First-principles data

Calculations on GdFeO3 (Pnma) with r²SCAN+U yield a highest phonon frequency ω_max of 650 cm-1, a ⟨ω_ph⟩ of 321 cm-1, a Debye temperature from the mean lattice vibrational frequency of 615 K, a width of the largest phonon bandgap of 48 cm-1, a zero-point energy (ZPE) of 59.6 meV atom⁻¹ and a specific heat c_v at 298 K of 0.383 J/g·K.
Calculations on the niobium oxide Nb4O5 (#137) with r2SCAN meta-GGA (remark: may be too low, without LO-TO splitting) yield a highest phonon frequency ω_max of 702 cm-1.
Calculations on KLi2As (Pmmn) with r2SCAN meta-GGA yield a highest phonon frequency ω_max of 469 cm-1, a highest LO phonon frequency at Γ of 455 cm-1, a ⟨ω_ph⟩ of 219 cm-1, a Debye temperature from the mean lattice vibrational frequency of 420 K, a width of the largest phonon bandgap of 39 cm-1 and a zero-point energy (ZPE) of 40.8 meV atom⁻¹.
Calculations on MgTiIr2 intermetallic (#225) with r2SCAN meta-GGA (remark: may be too low, without LO-TO splitting) yield a highest phonon frequency ω_max of 414 cm-1.
Calculations on PtCu2Y2SrBa2O10 (#12) with r2SCAN meta-GGA yield a highest phonon frequency ω_max of 663 cm-1, a highest LO phonon frequency at Γ of 656 cm-1, a ⟨ω_ph⟩ of 293 cm-1, a Debye temperature from the mean lattice vibrational frequency of 563 K, a width of the largest phonon bandgap of 0 cm-1 and a zero-point energy (ZPE) of 54.6 meV atom⁻¹.
Calculations on the tin selenide Sn5Se6 (#12) with r²SCAN+rVV10 yield a highest phonon frequency ω_max of 163 cm-1, a ⟨ω_ph⟩ of 95 cm-1, a Debye temperature from the mean lattice vibrational frequency of 183 K, a width of the largest phonon bandgap of 0 cm-1, a zero-point energy (ZPE) of 17.7 meV atom⁻¹ and a specific heat c_v at 298 K of 0.252 J/g·K.
With r²SCAN+U, we obtain for the calcium chromium oxide Ca3Cr2O7 (#36) a highest phonon frequency ω_max of 800 cm-1, a ⟨ω_ph⟩ of 349 cm-1, a Debye temperature from the mean lattice vibrational frequency of 670 K, a width of the largest phonon bandgap of 18 cm-1, a zero-point energy (ZPE) of 64.9 meV atom⁻¹ and a specific heat c_v at 298 K of 0.692 J/g·K.
Calculations on Na2Er2O7B2 (#14) with r2SCAN meta-GGA yield a highest phonon frequency ω_max of 1417 cm-1, a highest LO phonon frequency at Γ of 1412 cm-1, a ⟨ω_ph⟩ of 445 cm-1, a Debye temperature from the mean lattice vibrational frequency of 853 K, a width of the largest phonon bandgap of 232 cm-1 and a zero-point energy (ZPE) of 82.7 meV atom⁻¹.
With r2SCAN meta-GGA, we obtain for Sr6ScGaB6O18 (#148) a highest phonon frequency ω_max of 1361 cm-1, a highest LO phonon frequency at Γ of 1347 cm-1, a ⟨ω_ph⟩ of 479 cm-1, a Debye temperature from the mean lattice vibrational frequency of 919 K, a width of the largest phonon bandgap of 252 cm-1 and a zero-point energy (ZPE) of 89.1 meV atom⁻¹.
Calculations on Ba3FeRhO6 (R-3c) with r²SCAN+U yield a highest phonon frequency ω_max of 591 cm-1, a ⟨ω_ph⟩ of 277 cm-1, a Debye temperature from the mean lattice vibrational frequency of 531 K, a width of the largest phonon bandgap of 25 cm-1, a zero-point energy (ZPE) of 51.5 meV atom⁻¹ and a specific heat c_v at 298 K of 0.346 J/g·K.
Calculations on SbB2O4F (P32) with r2SCAN meta-GGA yield a highest phonon frequency ω_max of 1175 cm-1, a highest LO phonon frequency at Γ of 1171 cm-1, a ⟨ω_ph⟩ of 551 cm-1, a Debye temperature from the mean lattice vibrational frequency of 1058 K, a width of the largest phonon bandgap of 55 cm-1 and a zero-point energy (ZPE) of 102.6 meV atom⁻¹.
With r2SCAN meta-GGA, we obtain for LiSrGaN2 (C2/m) a highest phonon frequency ω_max of 742 cm-1, a highest LO phonon frequency at Γ of 737 cm-1, a ⟨ω_ph⟩ of 337 cm-1, a Debye temperature from the mean lattice vibrational frequency of 647 K, a width of the largest phonon bandgap of 27 cm-1 and a zero-point energy (ZPE) of 62.7 meV atom⁻¹.
With r²SCAN+rVV10, we obtain for AgYCaTe2Se (#63) a highest phonon frequency ω_max of 208 cm-1, a highest LO phonon frequency at Γ of 208 cm-1, a ⟨ω_ph⟩ of 111 cm-1, a Debye temperature from the mean lattice vibrational frequency of 214 K, a width of the largest phonon bandgap of 0 cm-1 and a zero-point energy (ZPE) of 20.7 meV atom⁻¹.
With r²SCAN+rVV10, we obtain for alpha-Bi2O5Se (#39) a highest phonon frequency ω_max of 820 cm-1, a highest LO phonon frequency at Γ of 820 cm-1, a ⟨ω_ph⟩ of 294 cm-1, a Debye temperature from the mean lattice vibrational frequency of 564 K, a width of the largest phonon bandgap of 26 cm-1 and a zero-point energy (ZPE) of 54.6 meV atom⁻¹.
Calculations on Sr2MgBi2 intermetallic (#36) with r²SCAN+rVV10 yield a highest phonon frequency ω_max of 258 cm-1, a highest LO phonon frequency at Γ of 248 cm-1, a ⟨ω_ph⟩ of 109 cm-1, a Debye temperature from the mean lattice vibrational frequency of 209 K, a width of the largest phonon bandgap of 23 cm-1 and a zero-point energy (ZPE) of 20.3 meV atom⁻¹.
Calculations on C7H16NPSi (#11) with r²SCAN+rVV10 yield a highest phonon frequency ω_max of 3110 cm-1.
Calculations on Ca3RuO6 (P21/c) with r2SCAN meta-GGA (remark: may be too low, without LO-TO splitting) yield a highest phonon frequency ω_max of 723 cm-1.
With r2SCAN meta-GGA, we obtain for LaSbO4 (C2/c) a highest phonon frequency ω_max of 734 cm-1, a highest LO phonon frequency at Γ of 734 cm-1, a ⟨ω_ph⟩ of 346 cm-1, a Debye temperature from the mean lattice vibrational frequency of 663 K, a width of the largest phonon bandgap of 7 cm-1 and a zero-point energy (ZPE) of 64.3 meV atom⁻¹.
With r2SCAN meta-GGA, we obtain for the europium palladium silicide Eu2PdSi3 (#191) a highest phonon frequency ω_max of 437 cm-1, a ⟨ω_ph⟩ of 187 cm-1, a Debye temperature from the mean lattice vibrational frequency of 359 K, a width of the largest phonon bandgap of 42 cm-1, a zero-point energy (ZPE) of 34.8 meV atom⁻¹ and a specific heat c_v at 298 K of 0.278 J/g·K.
With r2SCAN meta-GGA, we obtain for PuH2CP2O6 (#12) a highest phonon frequency ω_max of 3083 cm-1, a highest LO phonon frequency at Γ of 3083 cm-1, a ⟨ω_ph⟩ of 692 cm-1, a Debye temperature from the mean lattice vibrational frequency of 1327 K, a width of the largest phonon bandgap of 1605 cm-1 and a zero-point energy (ZPE) of 128.6 meV atom⁻¹.
With r2SCAN meta-GGA, we obtain for the barium calcium rhodium oxide Ba3CaRhO6 (#167) (remark: may be too low, without LO-TO splitting) a highest phonon frequency ω_max of 558 cm-1.
Calculations on the hafnium aluminum nitride Hf6Al6N (#227) with r2SCAN meta-GGA yield a highest phonon frequency ω_max of 447 cm-1, a ⟨ω_ph⟩ of 224 cm-1, a Debye temperature from the mean lattice vibrational frequency of 430 K, a width of the largest phonon bandgap of 51 cm-1, a zero-point energy (ZPE) of 41.7 meV atom⁻¹ and a specific heat c_v at 298 K of 0.232 J/g·K.
Calculations on the indium tin telluride In2SnTe (#122) with r²SCAN+rVV10 (remark: may be too low, without LO-TO splitting) yield a highest phonon frequency ω_max of 199 cm-1.
Calculations on orthorhombic perovskite yttrium orthocobaltite with r²SCAN+U yield a highest phonon frequency ω_max of 693 cm-1, a highest LO phonon frequency at Γ of 693 cm-1, a ⟨ω_ph⟩ of 383 cm-1, a Debye temperature from the mean lattice vibrational frequency of 736 K, a width of the largest phonon bandgap of 46 cm-1 and a zero-point energy (ZPE) of 71.3 meV atom⁻¹.